Computed values

Task: estimate the r2SCAN+U result for CuCo(SO4)2 (space group P21/c, #14).
Answer: number of electrons in occupied 2p states per O atom 4.9 and barycentre of the filled part of the O 2p band referenced to the valence band edge Ev -3.83 eV

Task: estimate the r2SCAN result for MgHf4GaC2 (space group P-6m2).
Answer: number of electrons in occupied 2p states per C atom 3.3 and centre of gravity of the occupied C 2p states with respect to the Fermi energy -3.51 eV

Q: What does r2SCAN+U give for ZnVP2O7 (space group P-1)?
A: The number of electrons in occupied 3d states per Zn atom is 10, the barycentre of the filled part of the Zn 3d band referenced to the valence band edge Ev is -7.40 eV, the number of electrons in occupied 3d states per V atom is 3.4, the barycentre of the filled part of the V 3d band referenced to the valence band edge Ev is -0.83 eV, the number of electrons in occupied 3p states per P atom is 1.0 and the barycentre of the filled part of the P 3p band referenced to the valence band edge Ev is -8.16 eV.

Task: estimate the r2SCAN result for Sr2YReO6 double perovskite.
Answer: number of electrons in occupied 4d states per Y atom 1.3, barycentre of the filled part of the Y 4d band referenced to the valence band edge Ev -4.75 eV, number of electrons in occupied 5d states per Re atom 4.3, barycentre of the filled part of the Re 5d band referenced to the valence band edge Ev -4.88 eV, number of electrons in occupied 2p states per O atom 5.0 and barycentre of the filled part of the O 2p band referenced to the valence band edge Ev -4.31 eV